Simulation summary

Q: What does optB88-vdW give for PtCuSrGe2 (I-4m2, #119)?
A: The near-Fermi-level density of states (DOS, window half-width ≈ 0.4 eV) is 0.465 states/eV per atom.

Q: What does DFT-HSE06 give for FeSr3N3 (P63/m, #176)?
A: The near-Fermi-level density of states (DOS, window half-width ≈ 0.4 eV) is 0.158 states/eV per atom and the highest spin magnetic moment among all atomic sites is 2.054 Bohr magnetons.

Task: estimate the mBEEF result for NiCo2W (I4/mmm, #139).
Answer: near-Fermi-level density of states (DOS, window half-width ≈ 0.4 eV) 0.978 states/eV per atom

Q: What does DFT-r2SCAN give for monoclinic barium bismuth oxide (C2/m, #12)?
A: The near-Fermi-level density of states (DOS, window half-width ≈ 0.4 eV) is 0.048 states/eV per atom.

Q: What does DFT-r2SCAN give for Cr4Ga (I4/m)?
A: The near-Fermi-level density of states (DOS, window half-width ≈ 0.4 eV) is 0.631 states/eV per atom.

Q: What does DFT-HSE06 give for Cu at the Mg position (13-fold site) in Sn2CoMg6 (P-62m, #189) (1 of 18 replaced)?
A: The near-Fermi-level density of states (DOS, window half-width ≈ 0.4 eV) is 0.289 states/eV per atom.

Task: estimate the DFT-PBEsol result for Ge at the Si position (next to 1 Rh, 1 Si and 7 Y) in RhY3Si3 (P-1, #2) (1 of 12 replaced).
Answer: near-Fermi-level density of states (DOS, window half-width ≈ 0.4 eV) 0.591 states/eV per atom

Q: What does DFT-r2SCAN give for Ba substituting for Sr in Sr2PdCuAs2 (P-6m2) (1 in 8) (remark: doubtful: the k-mesh, or the interpolation on it, may be too coarse)?
A: The near-Fermi-level density of states (DOS, window half-width ≈ 0.4 eV) is 0.266 states/eV per atom.

Q: What does DFT-r2SCAN give for CuAg2La4Mg (C2/m, #12)?
A: The near-Fermi-level density of states (DOS, window half-width ≈ 0.4 eV) is 0.974 states/eV per atom.

Task: estimate the r²SCAN+SOC result for neutral antisite Ag on the Sc sublattice in AgScLa2 (P4mm, #99) (supercell size: 32 atoms).
Answer: near-Fermi-level density of states (DOS, window half-width ≈ 0.4 eV) 1.247 states/eV per atom

Q: What does mBEEF give for Al5Cu3Ni2 (Cm, #8)?
A: The near-Fermi-level density of states (DOS, window half-width ≈ 0.4 eV) is 0.282 states/eV per atom.

Q: What does DFT-PBEsol give for MnZnAsO (P4mm, #99) (remark: doubtful)?
A: The near-Fermi-level density of states (DOS, window half-width ≈ 0.4 eV) is 0.372 states/eV per atom.

Q: What does DFT-PBEsol give for CuAl6 (C2/m)?
A: The near-Fermi-level density of states (DOS, window half-width ≈ 0.4 eV) is 0.369 states/eV per atom.

Q: What does rVV10 give for vanadium at the Nb position in 1T-niobium(IV) selenide (1 of 9 replaced)?
A: The near-Fermi-level density of states (DOS, window half-width ≈ 0.4 eV) is 0.535 states/eV per atom, the spin polarisation in the vicinity of the Fermi level is -0.09 % and the highest spin magnetic moment among all atomic sites is 1.457 Bohr magnetons.

Q: What does vdW-DF-cx give for a neutral In self-interstitial in In7Rh4Y3 (P-1, #2) (supercell size: 28 atoms)?
A: The near-Fermi-level density of states (DOS, window half-width ≈ 0.4 eV) is 0.515 states/eV per atom.

Task: estimate the AM05 result for Au at the Ag position in Al5Ag2Sr (Immm, #71) (1 of 8 replaced).
Answer: near-Fermi-level density of states (DOS, window half-width ≈ 0.4 eV) 0.300 states/eV per atom